Compound, Symmetry, Theory, Result
Ti3V2Ga3, "P63/mcm, No. 193", DFT-r2SCAN, V quadrupolar coupling constant CQ (absolute value) 5.21 MHz; highest V NQR frequency 1.12 MHz; principal EFG component Vzz at the Ga site 5.88 ×10²¹ V/m²; η of the EFG at Ga 0.40; Ga quadrupolar coupling constant CQ (absolute value) 24.3 MHz; highest Ga NQR frequency 12.5 MHz
antiperovskite Lu3AlC, Pm-3m, DFT-r2SCAN, reflectivity at 450 nm 51 %; reflectivity at 550 nm 43 %; reflectivity at 633 nm 41 %; reflectivity at 650 nm 41 %